First-principles data

At the DFT (r2SCAN) level, BiCuMo$_2$O$_8$ (space group P1) shows a heat of formation of -1.75 eV/atom.
According to r2SCAN+U, Ca$_2$NiIO$_6$ (space group P2$_1$/c) has a heat of formation of -1.81 eV/atom.
According to r2SCAN+rVV10, NiC2N2H4S4 (space group P21/c) has a heat of formation of -0.15 eV/atom.
At the DFT (r2SCAN) level, SrAg$_2$Ga (space group P6$_3$/mmc) shows a heat of formation of -0.27 eV/atom.
At the DFT (r2SCAN) level, YAuZn$_3$ (space group Cmcm) shows a heat of formation of -0.48 eV/atom.
According to r2SCAN+U, Ba2NdUO6 (space group C2/m) has a heat of formation of -3.52 eV/atom.
At the DFT (r2SCAN) level, Hf$_2$MnCo$_2$ (space group Immm) shows a heat of formation of -0.24 eV/atom.
According to DFT (r2SCAN), TaV$_5$Sn$_2$ (space group P$\bar{4}$m2) has a heat of formation of -0.10 eV/atom.
According to DFT (r2SCAN), Np$_2$O$_4$F (space group R$\bar{3}$m) has a heat of formation of -3.47 eV/atom.
According to DFT (r2SCAN), LaNd5N6 (space group C2/m) has a heat of formation of -1.58 eV/atom.
At the DFT (r2SCAN) level, CaPuPd$_2$P$_2$ (space group P$\bar{3}$m1) shows a heat of formation of -1.18 eV/atom.
According to r2SCAN+U, CsCoVF$_6$ (space group P$\bar{1}$) has a heat of formation of -2.95 eV/atom.
According to DFT (r2SCAN), Ni$_5$Te (space group C2/m) has a heat of formation of 0.09 eV/atom.
At the r2SCAN+rVV10 level, BaAcON (space group Pca2$_1$) shows a heat of formation of -2.03 eV/atom.
According to r2SCAN+rVV10, Li3NpBr8 (space group C2/m) has a heat of formation of -1.47 eV/atom.
According to DFT (r2SCAN), Hg$_2$Os$_2$O$_7$ (space group Fd$\bar{3}$m) has a heat of formation of -0.90 eV/atom.
At the r2SCAN+rVV10 level, Ba$_2$AlSnTe$_5$ (space group Cmc2$_1$) shows a heat of formation of -1.16 eV/atom.
At the DFT (r2SCAN) level, LaSnGe (space group Cmcm) shows a heat of formation of -0.66 eV/atom.
At the r2SCAN+rVV10 level, Na2SrPbCl6 (space group R3) shows a heat of formation of -2.13 eV/atom.
According to DFT (r2SCAN), NaSrPd$_4$ (space group F$\bar{4}$3m) has a heat of formation of -0.47 eV/atom.
According to r2SCAN+rVV10, Tl$_3$BrF$_2$ (space group P2$_1$/m) has a heat of formation of -1.55 eV/atom.
At the r2SCAN+rVV10 level, La$_8$GeAs$_5$ (space group I$\bar{4}$) shows a heat of formation of -1.46 eV/atom.
At the DFT (r2SCAN) level, Ti$_3$Al$_3$C$_5$ (space group P6$_3$/mmc) shows a heat of formation of -0.59 eV/atom.
According to DFT (r2SCAN), La$_2$ScIr$_4$Ge$_3$ (space group P$\bar{4}$m2) has a heat of formation of -0.93 eV/atom.